* SrCu2Si2 (space group I4/mmm): r²SCAN (remark: not checked against measurements) a-axis ρ₀λ figure of merit in the constant-mean-free-path approximation 13.9 ×10⁻¹⁶ Ω m², ρ₀λ product along c (constant mean free path approximation) 10.3 ×10⁻¹⁶ Ω m², (ρ₀λ)_avg, average over transport directions, constant mean free path 12.5 ×10⁻¹⁶ Ω m²
* Br-loss channel forming RuO2⁻ in DEA to gaseous RuO2Br: CCSD(T)//ωB97X-D3(BJ) (remark: not checked against measurements; some of this molecule's thresholds have a large triples correction) minimum energy thermochemically required for the reaction at 0 K 0.54 eV